First-principles data

tetragonal niobium rhodium indium antimonide (Nb2Rh2InSb) [I-42d]; r2SCAN; bulk-to-shear modulus ratio 2.48; P-wave velocity V_P 5.37 km s⁻¹; transverse sound velocity 2.75 km s⁻¹; mean sound velocity v_m 3.08 km s⁻¹; Θ_D 341 K; glass limit of κ_lat 0.83 W/m-K
fluorite-type AuGa2; r2SCAN; interband part of Im ε(ω) at a photon energy of 0.5 eV 65; interband part of Im ε(ω) at a photon energy of 0.75 eV 35; interband part of Im ε(ω) at a photon energy of 1 eV 27; interband part of Im ε(ω) at a photon energy of 1.25 eV 20; interband part of Im ε(ω) at a photon energy of 1.5 eV 17; interband part of Im ε(ω) at a photon energy of 2 eV 19
UHIBr [R3m]; r2SCAN+rVV10; in-plane (ab) electron effective mass 1.1 m0; m_e* along c 11 m0
monoclinic scandium selenide (Sc6Se5) [C2/m]; r2SCAN; mean Bader charge on scandium atoms 1.39 e; mean Bader charge on selenium atoms -1.67 e
orthorhombic cesium thallium calcium chloride (CsTl2CaCl5) [Immm]; r2SCAN+rVV10; effective mass of electrons 1.50 m0
Ni3Ga2 [R-3m]; r2SCAN; mean Bader charge on nickel atoms -0.23 e; mean Bader charge on gallium atoms 0.34 e
triclinic rubidium bismuth manganese chloride (RbBiMn2Cl8) [P-1]; r2SCAN+U+rVV10; energy offset ΔE to the next same-spin valence band 0.06 eV
rhombohedral cesium lithium scandium iodide (CsLi2ScI6) [R-3]; r2SCAN + spin-orbit coupling; SOC-corrected r2SCAN band gap 2.35 eV